HSE06 gives Mn2TiO5 (Cmcm) a theoretical VBM–CBM gap of 2.84 eV.

PBEsol predicts that Ta2VB6 (P6/mmm) has a theoretical VBM–CBM gap of 0.00 eV.

HSE06 gives Sr7BeMn16F48 (Cm) a theoretical VBM–CBM gap of 4.62 eV.

DD-r2SCANH with spin-orbit coupling predicts that InGeSiAs (Cc) has a theoretical VBM–CBM gap of 1.01 eV.

HSE06 gives Zn2(NH2)F3 (C2) a theoretical VBM–CBM gap of 5.33 eV.

HSE06 gives La2(CN2)3 (C2/m) a theoretical VBM–CBM gap of 3.81 eV.

HSE06 predicts that InO(NO3) (P-1) has a theoretical VBM–CBM gap of 3.83 eV.

HSE06 gives B3As2P (Cmc2_1) a theoretical VBM–CBM gap of 1.80 eV.